First-principles data

Task: estimate the DFT (r2SCAN) result for TaMoIr2 (space group P4/mmm).
Answer: N(E_F) including spin-orbit coupling 0.72 per eV per atom

Q: What does DFT (r2SCAN) give for InAu5Ca6 (space group Cmmm)?
A: The N(E_F) including spin-orbit coupling is 0.50 per eV per atom.

Q: What does DFT (r2SCAN) give for Pt2PdMg3 (space group P4/mmm)?
A: The N(E_F) including spin-orbit coupling is 0.21 per eV per atom.

Task: estimate the DFT (r2SCAN) result for IrRu4Nb4 (space group I4/mmm).
Answer: N(E_F) including spin-orbit coupling 0.61 per eV per atom and cohesive energy per atom with spin-orbit coupling (SOC) 6.54 eV atom⁻¹

Task: estimate the DFT (r2SCAN) result for Rh5Sc2Sb (space group Pbam).
Answer: N(E_F) including spin-orbit coupling 0.53 per eV per atom

Task: estimate the r2SCAN+rVV10 result for SnY6Te3S2 (space group C2/m).
Answer: N(E_F) including spin-orbit coupling 0.42 per eV per atom

Task: estimate the DFT (r2SCAN) result for Al2Pt3Ni (space group Cmmm).
Answer: N(E_F) including spin-orbit coupling 0.38 per eV per atom and cohesive energy per atom with spin-orbit coupling (SOC) 5.35 eV atom⁻¹

Q: What does DFT (r2SCAN) give for ZnRuFeW (space group F-43m)?
A: The N(E_F) including spin-orbit coupling is 0.56 per eV per atom and the cohesive energy per atom with spin-orbit coupling (SOC) is 4.89 eV atom⁻¹.